First-principles data

| formula | space group | method | formation energy [eV/atom] |
|---|---|---|---|
| CrB3S6 | R-3 | DFT (r2SCAN) | -0.53 |